Calculated properties

At the PBE+D3(BJ) level, ScSe in P-3m1 (-2% biaxial strain in the (0001) plane) shows a density of states within about 0.4 eV of the Fermi level of 0.457 states/eV per atom, an energy relative to the unstrained cell of 7.002 meV/atom and a mean in-plane stress, positive in tension of -2.584 GPa.